Al2As4In3Sb [No. 44]; r²SCAN+D3(BJ); hole conductivity effective mass (directional harmonic mean) 0.139 m0